Computed values

Compound & Space group & Functional & Result & expt. \\
\hline
CoPdBe & I4mm & DFT-r2SCAN & mass density 8.59 g/cm^3; cohesive energy (E_coh) 4.41 eV/atom; total DOS at the Fermi energy 0.31 per eV per atom & - \\
Cu4IrO4 & Immm, orthorhombic & DFT-r2SCAN & mass density 7.67 g/cm^3; E_compound − E_competing phases 130 meV/atom; cohesive energy (E_coh) 4.34 eV/atom; total DOS at the Fermi energy 0.28 per eV per atom & - \\
LiFe3Pd4Al8 & R-3m, rhombohedral & DFT-r2SCAN & mass density 6.31 g/cm^3; E_compound − E_competing phases 38 meV/atom; cohesive energy (E_coh) 4.36 eV/atom; total DOS at the Fermi energy 0.38 per eV per atom & - \\
Sr2Zr2N2S3 & C2/m, monoclinic & DFT-r2SCAN & mass density 4.14 g/cm^3; E_compound − E_competing phases 171 meV/atom; cohesive energy (E_coh) 5.74 eV/atom & - \\
K4AgCuSiF12 & Immm, orthorhombic & r²SCAN+U+rVV10 & mass density 3.49 g/cm^3; E_compound − E_competing phases 53 meV/atom & - \\
ScTa6Ge & Cmcm, orthorhombic & DFT-r2SCAN & mass density 13.58 g/cm^3; E_compound − E_competing phases 42 meV/atom; cohesive energy (E_coh) 7.17 eV/atom; total DOS at the Fermi energy 1.05 per eV per atom & - \\
Ba6In4NOClF24 & Pm, monoclinic & DFT-r2SCAN & mass density 5.38 g/cm^3; E_compound − E_competing phases 86 meV/atom; cohesive energy (E_coh) 4.64 eV/atom & - \\
SrV3NSe4 & C2/m, monoclinic & DFT-r2SCAN & mass density 5.15 g/cm^3; E_compound − E_competing phases 89 meV/atom; cohesive energy (E_coh) 4.71 eV/atom & - \\
ZnScNb2N5 & R-3m, rhombohedral & DFT-r2SCAN & mass density 5.71 g/cm^3; E_compound − E_competing phases 140 meV/atom; cohesive energy (E_coh) 5.76 eV/atom; total DOS at the Fermi energy 0.05 per eV per atom & - \\
TiCrAs & Pnma, orthorhombic & DFT-r2SCAN & mass density 6.47 g/cm^3; E_compound − E_competing phases 48 meV/atom; cohesive energy (E_coh) 4.34 eV/atom; total DOS at the Fermi energy 0.24 per eV per atom & - \\
Fe3V2O8 & Cmc21 & r²SCAN+U & mass density 4.68 g/cm^3 & - \\
Ba2AgTaO5 & Pnna, orthorhombic & DFT-r2SCAN & mass density 7.45 g/cm^3; E_compound − E_competing phases 13 meV/atom; cohesive energy (E_coh) 5.95 eV/atom & - \\
MnSc2HfSe6 & P2/c, monoclinic & r²SCAN+rVV10 & mass density 5.60 g/cm^3; E_compound − E_competing phases 19 meV/atom; cohesive energy (E_coh) 5.10 eV/atom & - \\
Ba2HfIrO6 & R-3m, rhombohedral & DFT-r2SCAN & mass density 8.76 g/cm^3; E_compound − E_competing phases -1 meV/atom; cohesive energy (E_coh) 6.22 eV/atom & - \\
CoGaSb2 & Cmcm, orthorhombic & r²SCAN+rVV10 & mass density 7.37 g/cm^3; E_compound − E_competing phases 392 meV/atom; cohesive energy (E_coh) 3.19 eV/atom; total DOS at the Fermi energy 0.33 per eV per atom & - \\
B8 MgO & - & r²SCAN+U & mass density 3.55 g/cm^3 & MgO (Fm-3m): density = 3.58 g/cm³ (Irtran 5) \\
LiNi4O8 & F-43m, cubic & DFT-r2SCAN & mass density 4.92 g/cm^3; E_compound − E_competing phases 20 meV/atom; cohesive energy (E_coh) 4.42 eV/atom; total DOS at the Fermi energy 0.51 per eV per atom & - \\
BaCuGaP2 & I-4m2, tetragonal & DFT-r2SCAN & mass density 5.40 g/cm^3; E_compound − E_competing phases 36 meV/atom; cohesive energy (E_coh) 3.82 eV/atom; total DOS at the Fermi energy 0.06 per eV per atom & - \\
ZrTi2N4 & P4122, tetragonal & DFT-r2SCAN & mass density 4.89 g/cm^3; E_compound − E_competing phases 150 meV/atom; cohesive energy (E_coh) 6.48 eV/atom & - \\
Ti2VTeSe4 & P-1, triclinic & r²SCAN+rVV10 & mass density 5.64 g/cm^3; E_compound − E_competing phases 17 meV/atom; cohesive energy (E_coh) 4.67 eV/atom & - \\
ScRuMoO6 & P42nm & DFT-r2SCAN & mass density 5.53 g/cm^3; E_compound − E_competing phases 77 meV/atom; cohesive energy (E_coh) 5.92 eV/atom; total DOS at the Fermi energy 0.12 per eV per atom & - \\
Ti3Co2NiCuIn & Pmm2, orthorhombic & DFT-r2SCAN & mass density 7.39 g/cm^3; E_compound − E_competing phases 77 meV/atom; cohesive energy (E_coh) 4.58 eV/atom; total DOS at the Fermi energy 0.64 per eV per atom & - \\
Sc3TiMnP5 & R3m, rhombohedral & r²SCAN+rVV10 & mass density 3.80 g/cm^3; E_compound − E_competing phases 88 meV/atom; cohesive energy (E_coh) 5.20 eV/atom; total DOS at the Fermi energy 0.29 per eV per atom & - \\
Ba2PdMoTe4 & P63/m, hexagonal & DFT-r2SCAN & mass density 5.82 g/cm^3; E_compound − E_competing phases 179 meV/atom; cohesive energy (E_coh) 3.91 eV/atom; total DOS at the Fermi energy 0.30 per eV per atom & - \\